Simulation summary

Formula  Functional  Remark  Mg height above the topmost atoms of the clean surface [Å]  off-site relaxation distance of magnesium [Å]  Shortest Mg–Ti distance [Å]  Shortest Mg–Si distance [Å]  AIM atomic charge q_Mg [e]  Maximum host-atom displacement Δr_max [Å]
Mg_Si defect 2.6 Å beneath the Si/Ti-terminated (0001) surface of Ti5Si3  rev-vdW-DF2  run without spin, though it may be magnetic  -2.54  0.08  2.68  2.87  1.29  0.15